At the DFT (r2SCAN) level, zeta-Ti4N3 shows a spin polarisation of the current, negative for the minority spin of 0.00 %, a lowest plasma frequency of any direction of 3.29 eV, a highest plasma frequency of any direction of 3.96 eV, a resistivity times mean free path of 13.7 10⁻¹⁶ Ω m², a resistivity times mean free path, along the best axis of 11.3 10⁻¹⁶ Ω m² and a resistivity times mean free path, along the worst axis of 15.2 10⁻¹⁶ Ω m². At the HSE06, of the electrons alone, at long wavelengths level, Ba2MgB3C3O9N3 (R3) shows a birefringence of 0.206 and a refractive index of 1.719. At the DFT (r2SCAN) level, TaCoSi (F-43m) (temperature: 300) shows a lattice thermal conductivity in its best direction at 300 K by the Boltzmann equation in r2SCAN of 33.31 W/(m K), a mean lattice thermal conductivity with one isotope of each element at 300 K by the Boltzmann equation in r2SCAN of 33.46 W/(m K), a share of the heat-carrying phonons' scattering that is by four-phonon collisions at 300 K by the Boltzmann equation in r2SCAN of 1.8 %, a free path beyond which half of the heat is carried at 300 K by the Boltzmann equation in r2SCAN of 210.3 nm, a lattice thermal conductivity along a at 300 K by the Boltzmann equation in r2SCAN of 33.31 W/(m K) and a lattice thermal conductivity along b at 300 K by the Boltzmann equation in r2SCAN of 33.31 W/(m K). According to hybrid DFT (HSE06), SrCrO2 (P4/mmm) (remark: without spin-orbit coupling) has a complexity factor of the holes in HSE06 of 3.3, a hole mass in HSE06, in the lightest direction of 2.08 mₑ, a least vertical distance from the holes' band to the next, near its edge, in HSE06 of 0.42 eV, an assured complexity factor of the holes in HSE06 of 3.3 and an assured density-of-states mass of the holes in HSE06 of 5.47 mₑ. At the r²SCAN, for the best-conducting or the mean polarisation level, CsCu3Se3 (Pm-3n) shows an energy of the lowest plasmon for the best-conducting or the mean polarisation of 1.95 eV. At the r²SCAN+rVV10 level, InGa2Al2Sb5 (C2) shows a net magnetic moment of 0.00 μB per atom. According to the Boltzmann equation for a metal (on r²SCAN's electron-phonon coupling, with PBEsol's spin-orbit correction), rhombohedral HfB (R-3m) (spin-orbit: if heavy) has a phonon-limited resistivity at 300 K of 18.04 μΩ cm, a phonon-limited resistivity at 300 K along the best direction in r2SCAN, with any correction for spin-orbit coupling of 14.04 μΩ cm, a ratio of the highest to the lowest resistivity by direction in r2SCAN, with any correction for spin-orbit coupling of 2.99, a mean free path of electrons at 300 K in r2SCAN, with any correction for spin-orbit coupling of 9.5 nm, a Drude lifetime of the electrons at 300 K in r2SCAN, with any correction for spin-orbit coupling of 16.8 fs and a resistivity at 300 K of a square wire 8 nm wide in r2SCAN, with any correction for spin-orbit coupling of 26.6 μΩ cm. At the DFT (r2SCAN) level, rhombohedral Al5SiAs4 (R3m) shows a density of 3.34 g/cm³, a cohesive energy of 3.81 eV/atom and a states at Fermi level of 0.202 per eV per atom. At the DFT (r2SCAN) level, Ag5Te4 (Pmm2) shows a shear modulus of 9 GPa and a Young's modulus of 24 GPa. At the DFT (r2SCAN) level, a (331) slab of cubic LuB12 (Fm-3m) shows a surface energy of 2.85 J/m². According to DFT (r2SCAN), LaPtAl3 (I4mm) has a mean ε2 of the transitions between bands from 800 to 2500 nm of 37.1, a mean absorption of a small sphere in water from 700 to 1350 nm of 5.4 μm² per μm³ and a mean absorption of a small sphere in water from 400 to 700 nm of 17.9 μm² per μm³. At the DFT (r2SCAN) level, a (110) slab of tetragonal Y5ZnSe4 (I4/m) shows a surface energy of 0.77 J/m². At the DFT (r2SCAN) level, a (110) slab of rutile VO2 shows a surface energy of 0.33 J/m². According to r²SCAN+rVV10, CsTlSn2S3 (C2) has a volume of 30.9 Å³ per atom. According to DFT (r2SCAN), trigonal Pt7Al3O6 (P3m1) has a volume of 11.9 Å³ per atom. According to isotropic Eliashberg theory in r²SCAN, rhombohedral ScTi3Mo2C6 (R-3m) has a superconducting temperature by isotropic Eliashberg theory of 29.8 K. According to DFT (r2SCAN), monoclinic Cu3CoAl2O6 (C2/m) has a bulk modulus of 193 GPa. According to r²SCAN+U, MnGa3O6 (P1) (remark: the magnetic order is undecided) has a net magnetic moment of 0.00 μB per atom. At the DFT (r2SCAN) level, rhombohedral Sc5Zr3N8 (R-3m) shows a bulk modulus of 231 GPa. According to r²SCAN+rVV10, Na2Ca(O2)2 (Immm) has a volume of 14.5 Å³ per atom. At the r²SCAN+rVV10 level, orthorhombic BaCdGeS4 (Ama2) shows a lowest optical vibration at Γ of 40 cm⁻¹, a highest vibration at Γ, with the longitudinal shift of 429 cm⁻¹ and a mean frequency of the polar vibrations of 131 cm⁻¹. At the r²SCAN+U+rVV10 level, Na2WOF6 (Cm) shows a density of 4.40 g/cm³ and an energy above competing phases of -1 meV/atom. At the r²SCAN+rVV10 level, tetragonal PbSn2Po3 (I4/mmm) shows a formation energy of -0.20 eV per atom. At the DFT (r2SCAN) level, rhombohedral MgHfS3 (R3c) (temperature: 300) shows a lattice thermal conductivity along c at 300 K by the Boltzmann equation in r2SCAN of 4.35 W/(m K). According to r²SCAN+rVV10, a (110) slab of cubic Ru3In2Sb5 (I-43m) has a surface energy of 1.33 J/m². According to r²SCAN+rVV10, AgInS2 (Pna21) has a formation energy of -0.55 eV per atom. At the rev-vdW-DF2 level, rhombohedral Rb11Ag3O5 (R3m) shows a volume of 26.8 Å³ per atom. According to DFT (r2SCAN), the (110) surface of Zr3W2N8 (Cmce) has a surface energy of 1.52 J/m². At the r²SCAN with independent particles and HSE06's gap, where absorption reaches 1 per μm level, rhombohedral Zn2Sn3Te5 (R3m) (remark: by direct transitions alone, 0.38 eV above the indirect gap) shows a photon energy at which absorption reaches 1 per μm of 1.04 eV. According to DFT (r2SCAN), Ba2NbSbO6 (R3) (remark: without LO-TO splitting) has a highest zone-center phonon frequency of 795 cm⁻¹. According to r²SCAN+rVV10, a (01-12) slab of delafossite AgGaO2 (R-3m) has an ionization potential of 5.51 eV. At the DFT (r2SCAN) level, CuBS2 (I-42d) (temperature: 300) shows a lattice thermal conductivity in its best direction at 300 K by the Boltzmann equation in r2SCAN of 12.95 W/(m K), a mean lattice thermal conductivity with one isotope of each element at 300 K by the Boltzmann equation in r2SCAN of 11.87 W/(m K), a share of the heat-carrying phonons' scattering that is by four-phonon collisions at 300 K by the Boltzmann equation in r2SCAN of 7.2 %, a free path beyond which half of the heat is carried at 300 K by the Boltzmann equation in r2SCAN of 224.3 nm, a lattice thermal conductivity along a at 300 K by the Boltzmann equation in r2SCAN of 11.08 W/(m K) and a lattice thermal conductivity along b at 300 K by the Boltzmann equation in r2SCAN of 11.08 W/(m K).